DFT results

DFT-PBEsol gives a 5-atom Mg cluster on bare β-Mo2N(001) (lowest heaped or upright form) a shortest Mg-Mg internuclear distance in the cluster of 3.07 angstrom, a minimum distance to surface N atoms of 2.14 angstrom, a Bader charge transfer from the cluster to the support (positive when the cluster loses electrons) of 3.66 e, a net spin magnetization of the cluster by Hirshfeld partitioning of 0.0 Bohr magnetons and a cluster–support adhesion energy, E_adh (gas-phase cluster fixed in the adsorbed geometry as reference, positive for binding) of 7.83 eV.
DFT (r2SCAN) predicts that a Si dangling bond (backed by two O and one Si) with added SH near the interface of SiO2 on Si(001) (model 2) (0.9 Å into the amorphous SiO2 from interface 1) (remark: one site in one model; the defect moves or rebonds away from this site; the site was built around H, so may be tight; a lower structure may be missing; its depth differs with its charge; not checked against measurements) has a passivation reaction energy (negative if exothermic) exchanging atoms with orthorhombic S8 and H2 molecules (Fermi level at mid-gap of Si) of -0.92 eV and a reaction energy for passivation by H2S with release of 1/2 H2 (EF at Si mid-gap, negative = exothermic) of -0.64 eV.
r2SCAN on HSE06 geometries predicts that Mg on Hf's site next to Y on Hf's site in HfZrO4 (space group Pc) (polar orthorhombic phase, Hf and Zr in alternate (001) planes, charge 0, spin 1/2, about C1 symmetry, nucleus: O with 2 Zr at 2.03 to 2.06 Å and 1 Y at 2.25 Å, 2.66 Å from the atom with the most spin) (remark: a lower, rearranged state exists) has a ¹⁷O nuclear quadrupole coupling e²Qq/h of 1.04 MHz and a local spin population from Voronoi analysis of 0.034 electrons.
optB88-vdW//rev-vdW-DF2 predicts that the reaction SiH(CH3)3* → Si(CH3)3* + H* on Mo(110) precovered with 4.5 N(CH3)2 per nm² (1.12 nm² cell) (remark: the same calculation in rev-vdW-DF2 missed its lab check on clean surfaces' barriers; the layer rearranges into a higher form than its reference, and a lower one may exist) has an ETS − EIS, with the adsorbed reactant as initial state of 1.39 eV and an Ea,app (from the gas-phase reactant) of 0.90 eV.
DD-PBE0 on HSE06 geometries predicts that Hf on Ga's site next to Mg on Ga's site in beta-Ga2O3 (space group C2/m) (charge +1, spin 1/2, on the Ga site with 6 O at a mean 2.00 Å and the Ga site with 6 O at a mean 2.00 Å, about C1 symmetry, nucleus: Ga with 6 O at 1.93 to 2.09 Å, 2.09 Å from the atom with the most spin) (remark: the isotropic part lacks core polarization) has a Fermi contact term for ⁶⁹Ga of -40.7 MHz and a dipolar hyperfine coupling T(⁶⁹Ga) (A∥ = A_iso + 2T) of -0.34 MHz.
PBEsol ΔSCF on r2SCAN geometries gives tantalum at the silicon position (Ta_{Si}) in beta-Si3N4 (charge -1, atom: N with 2 Si at 1.68 to 1.70 Å and 1 Ta at 1.99 Å, 2.0 Å from the defect) (remark: such values missed their lab check; the ground state's spin is unsure) a ΔEB(N 1s) relative to the same site in the perfect lattice of -1.03 eV and a N 1s XPS chemical shift vs. the mean of all nitrogen sites in the defect-free crystal of -1.32 eV.
DFT (r2SCAN) predicts that diffusion of oxygen-site carbon via oxygen vacancies in alpha-quartz GeO2 (space group No. 152) (path: the lowest for long-range travel, charge 0) (remark: a rival form or path lies close; the supercell may bias an open shell's anisotropy; not checked against measurements) has a migration energy Em at ΔV/V0 = -1.5% (hydrostatic) of 2.668 eV, a migration energy Em at ΔV/V0 = +1.5% (hydrostatic) of 2.601 eV, a hopping barrier for (001) biaxial strain of -2% of 2.604 eV, a hopping barrier for (001) biaxial strain of +2% of 2.666 eV, an Em under [100] uniaxial stress at -1% strain (most favourable orientation) of 2.644 eV and an Em under [100] uniaxial stress at +1% strain (most favourable orientation) of 2.659 eV.
r2SCAN+rVV10 on rev-vdW-DF2 geometries gives an ordered monolayer of the thiol C7H8S (R-SH → RS* + ½ H2, R = benzyl) on pristine (100) facet of Cu (4.51 molecules per nm², 2 per cell) (remark: this kind of calculation missed its lab check; without the metal adatoms that real thiolates bind; such changes were mostly too negative) a work function change upon coating of -1.39 eV.
DFT (r2SCAN) predicts that the calcium–fluorine complex (Ca_{Ga}–F_{N}) in α-GaN (charge -1) has a net Bader charge of one nitrogen atom located 3.0 Å from the center of the defect, for the higher-valued of 2 kinds of site there of -1.59 e, a Bader partial charge q on one gallium atom lying 3.1 Å from the defect center of 1.62 e, a Bader partial charge q on one nitrogen atom lying 3.1 Å from the defect center of -1.68 e, a Bader partial charge q on one gallium atom lying 3.2 Å from the defect center of 1.60 e, a Bader partial charge q on one nitrogen atom lying 3.4 Å from the defect center of -1.60 e and a Bader partial charge q on one gallium atom lying 3.4 Å from the defect center of 1.60 e.
r2SCAN+rVV10 predicts that the etch step (*O)2SiF2 + F(g) → (*O)SiF3 + *O• (F• breaking the Si-O back bond, from the Si side) on (0001) surface of α-quartz SiO2 with 9.7 F per nm² (1.44 nm² cell) has an atomic charge of the reacting O atom at the transition state from Bader analysis of -1.60 e, an atomic charge of the reacting Si atom at the transition state from Bader analysis of 3.39 e and an atomic charge of the reacting F atom at the transition state from Bader analysis of -0.41 e.
transition-state theory on r2SCAN+rVV10 with PBEsol's prefactor predicts that Ti/Ir(110) (single adatom) (remark: this method missed its lab check on barriers; the program warned about an electronic state; the slab's magnetism may be an artefact) has a rate constant k_hop(25 °C) per path, second easiest direction of 4.6e-13 s⁻¹, a rate constant k_hop(100 °C) per path, second easiest direction of 4.2e-08 s⁻¹, a rate constant k_hop(250 °C) per path, second easiest direction of 0.019 s⁻¹ and a rate constant k_hop(400 °C) per path, second easiest direction of 25 s⁻¹.
r2SCAN+rVV10 on rev-vdW-DF2 geometries predicts that an ordered monolayer of the phosphonic acid C11H26NO3P (R-PO(OH)2 → RPO3H* + ½ H2, R = 11-aminoundecyl) on pristine (111) facet of Pt (4.28 molecules per nm², 2 per cell) (remark: this kind of calculation missed its lab check; such changes were mostly too negative) has a work function change upon coating of -2.86 eV.
DFT (r2SCAN) predicts that an O atom (bonded to 2 In and 2 Zn; to 2 In and 1 Zn without the defect; 2.86 Å from the defect) at an O vacancy holding one H (charge -1; as H on metal; the missing O was bonded to 1 In, 1 Ga and 2 Zn; nearest metals Ga at 2.0 Å, Zn at 2.1 Å, Zn at 2.1 Å, In at 2.5 Å and Ga at 3.3 Å) in amorphous In-Ga-Zn oxide (In:Ga:Zn = 3:1:2) (remark: not checked against measurements; a learned potential made the glass; it may ionize in a larger cell; metals trap two of the electrons, and in HSE06 such forms are almost never as stable as charge +1; without the cell's charged background, about 0.2 eV higher per unit of positive charge; with the core hole its sign may differ) has an initial-state ΔBE(O 1s) vs. the O mean in the defect-free film of -0.53 eV and a ΔEB(O 1s, initial state) with respect to the same site in the defect-free cell of 0.18 eV.
DFT (r2SCAN) predicts that an O atom (bonded to 2 In and 1 Ga; 3.18 Å from the defect) at an O vacancy holding one H (charge -1; as H on metal; the missing O was bonded to 2 In and 2 Zn; nearest metals Zn at 1.8 Å, Zn at 1.9 Å, In at 2.1 Å, In at 2.6 Å and Zn at 3.7 Å) in amorphous multicomponent oxide with In, Ga and Zn cations in a mole ratio of 3:1:1 (remark: not checked against measurements; a learned potential made the glass; it may ionize in a larger cell; metals trap two of the electrons, and in HSE06 such forms are almost never as stable as charge +1; without the cell's charged background, about 0.2 eV higher per unit of positive charge; with the core hole its sign may differ) has an initial-state ΔBE(O 1s) vs. the O mean in the defect-free film of 0.20 eV and a ΔEB(O 1s, initial state) with respect to the same site in the defect-free cell of -0.01 eV.
PBEsol ΔSCF on r2SCAN+rVV10 geometries predicts that a surface Si atom (bonded to 4 Ni and Si, and to W of the adsorbate; level with the adsorbate-free surface's top heavy atom) beside reacted WCl5 (split into Cl4W (on Ni and Si) and Cl (on Si)) on bare Pnma-NiSi(010) (shortest cell edge along b) (coverage 0.89 per nm²) (remark: its lab check passed, but had no case like this; the thin slab distorts; the surface is metastable, as it has a lower form; other products may be lower) has a Si 2p3/2 BE (vs. EF, one-point calibration to experiment) of 99.30 eV and a Si 2p3/2 CLS relative to the substrate component of -0.47 eV.
hybrid DFT (HSE06) gives C_Si near the 4H-SiC(0001)/Al2O3 interface (3.4 Å into the 4H-SiC from interface 1, the Si face, (0001), of 4H-SiC against Al2O3, at a site bonded to 4 C) (remark: one site in one model; one charge is only metastable; this method missed its lab check) a thermodynamic transition level ε(-1/-2) relative to the 4H-SiC valence band maximum of 3.15 eV, a -1/-2 defect level measured down from the conduction-band bottom of 4H-SiC of -0.01 eV, an ε(-1/-2) − E_VBM, a-Al2O3 of 4.70 eV and a trap depth below the conduction band of amorphous Al2O3, -1/-2 transition of 0.74 eV.